Calculated properties

With r²SCAN, we obtain for an O atom (bonded to 3 In; 3.93 Å from the defect) at an O vacancy holding one H (charge -1; as H on metal; the missing O was bonded to 4 In; nearest metals In at 1.9 Å, In at 2.0 Å, In at 2.3 Å, In at 2.3 Å and Ga at 3.5 Å) in amorphous In-Ga-Zn oxide (In:Ga:Zn = 3:1:2) (remark: such values missed their lab check; a learned potential made the glass; metals trap two of the electrons, and in HSE06 such forms are almost never as stable as charge +1) an electric quadrupole coupling constant C_Q of the O-17 nucleus of 5.34 MHz and an EFG tensor asymmetry of 0.45.